orthorhombic Se₂Si (Ibam), (100) in-plane biaxial strain of +1.5% | PBE+D3(BJ) | longest distance from Si to its first shell of neighbours: 2.302 Å | strain normal to the (100) plane: -0.848 %
orthorhombic ordered Sn₀.₅Si₀.₅O₂ (Cmmm), uniaxial strain ∥ [100]: +1% | PBE | longest distance from Si to its first shell of neighbours: 1.874 Å | mean transverse strain: -0.201 %
orthorhombic GeSiTi (Fdd2) | PBEsol | longest distance from Si to its first shell of neighbours: 2.814 Å
orthorhombic NbSi₄TaV₂ (Pmmm), external pressure of 8 GPa | PBEsol | longest distance from Si to its first shell of neighbours: 2.861 Å | change in volume: -4.095 %
monoclinic ordered Zr₀.₂₅Ti₀.₇₅Si (Pm), (100) in-plane biaxial strain of -1.2% | PBE | longest distance from Si to its first shell of neighbours: 2.862 Å | strain normal to the (100) plane: 0.638 %
monoclinic GeIn₂O₇Si (Cm), (001) in-plane biaxial strain of -1% | PBEsol | longest distance from Si to its first shell of neighbours: 1.657 Å | strain normal to the (001) plane: 1.014 %
orthorhombic Ge₂Ni₂Pt₃Si₃ (Cmmm), external pressure of 4 GPa | PBE+D3(BJ) | longest distance from Si to its first shell of neighbours: 2.683 Å | change in volume: -2.847 %
PbSi3C2Ge2 (Cm), -0.5% biaxial strain in the (001) plane | PBEsol | longest distance from Si to its first shell of neighbours: 1.944 Å | strain normal to the (001) plane: 0.273 %